First-principles data

* rhombohedral O2PbV (R-3m), +1% strain applied along the [11-20] axis: DFT-HSE06 calculated band gap 0.0 eV
* hexagonal CuSnTa (P6_3/mmc): DFT-HSE06 calculated band gap 0.0 eV
* orthorhombic Al3CuNi2 (Cmmm), at 5 gigapascals: r2SCAN+rVV10 calculated band gap 0.0 eV
* Be3CdZn3Se7 (R3m): DFT-r2SCAN calculated band gap 1.8 eV
* cubic copper nitride (Pm-3m): DFT-HSE06 calculated band gap 1.0 eV [measured: optical gap = 1.92 eV (anti-ReO3, UV-vis absorption)]
* orthorhombic CdHgMgS3 (Imm2): DFT-r2SCAN calculated band gap 1.4 eV
* Hf3Zn2Ga (P-3m1): LDA (VWN) calculated band gap 0.0 eV
* zinc-blende indium nitride, +0.8% isotropic strain within the (001) plane: DFT-HSE06 calculated band gap 0.5 eV [measured: unstrained InN (zincblende, F-43m): band gap = 0.61 eV (direct)]
* MgCeSn (I4/mmm), +2% biaxial strain in the (100) plane: LDA+SOC calculated band gap 0.0 eV
* ZrSe2I2 (C2/m), -1% biaxial strain in the (001) plane: r2SCAN+D3(BJ) calculated band gap 1.4 eV
* rhombohedral CsLaS2 (R3m): DFT-r2SCAN calculated band gap 3.0 eV
* monoclinic LaSe8Y3 (Cm): DFT-HSE06 calculated band gap 2.4 eV
* monoclinic Pb2S2SeSn2Te (Pm), +2.4% strain along the [100] axis, no transverse cell relaxation: DD-RSH-CAM calculated band gap 1.0 eV
* Rh4Bi4Se3S (R3): HISS+SOC calculated band gap 0.8 eV
* triclinic GeMgS3SeZn (P1): GW (G0W0 from HSE06) calculated band gap 3.8 eV
* rhombohedral C3Lu2N6 (R32), +2.25% biaxial strain in (10-10), no Poisson relaxation: DFT-PBEsol calculated band gap 3.5 eV